DFT results

amorphous InGaZnO4 of low density (4.75 g/cm³), In atom (bonded to 5 O; to 6 O without the defect; 2.56 Å from the defect) at an O vacancy holding two H (charge +2; as one H on metal and a hydroxyl; the missing O was bonded to 2 In, 1 Ga and 1 Zn; nearest metals Ga at 1.9 Å, In at 2.2 Å, In at 2.6 Å, Zn at 2.6 Å and Zn at 3.5 Å) by r2SCAN (remark: not checked against measurements; a learned potential made the glass; without the cell's charged background, about 0.2 eV higher per unit of positive charge; with the core hole its sign may differ) -> initial-state In 1s binding-energy shift (relative to its element's mean in the defect-free film) 0.83 eV, initial-state In 1s binding-energy shift (relative to the same atom without the defect) 1.01 eV